DFT results

A Ta atom (in Cl4Ta; bonded to 4 Cl, and to 2 O of the surface) of reacted TaCl5 (split into Cl4Ta (on Ga and O) and Cl (on Ga)) on bare (010) β-Ga2O3 (coverage 0.73 per nm²) was studied in r2SCAN+rVV10 (remark: the surface is metastable, as it has a lower form; other products may be lower), where its min. Ta-Cl bond distance equals 2.34 Å, its longest Ta-Cl bond distance equals 2.71 Å, its shortest adsorbate–surface Ta–O distance equals 1.83 Å, its distance from Ta to the farthest surface O atom bonded to it equals 1.85 Å and its height above the topmost non-hydrogen atom of the adsorbate-free surface equals 1.6 Å.